Simulation summary

compound & space group & method & result \\
\hline
orthorhombic Ru$_{3}$W & Imm2, #44 & r2SCAN & field gradient Vzz (W) 6.71 ×10²¹ V/m²; field gradient's asymmetry (W) 0.92 \\
Bi25MnO40 & C2 & r²SCAN+U & field gradient Vzz (Mn) 0.186 ×10²¹ V/m²; field gradient's asymmetry (Mn) 0.66; quadrupole coupling size (Mn) 1.48 MHz; highest NQR line (Mn) 0.415 MHz \\
Ba7La & Fm-3m & r2SCAN & field gradient Vzz (La) 0.00 ×10²¹ V/m² \\
monoclinic Na$_{2}$In$_{2}$B$_{2}$P$_{4}$O$_{18}$H$_{2}$ & P2$_{1}$/c, #14 & r2SCAN & field gradient Vzz (Na) -0.50 ×10²¹ V/m²; field gradient's asymmetry (Na) 0.37; quadrupole coupling size (Na) 1.26 MHz; highest NQR line (Na) 0.646 MHz; field gradient Vzz (In) 1.14 ×10²¹ V/m²; field gradient's asymmetry (In) 1 \\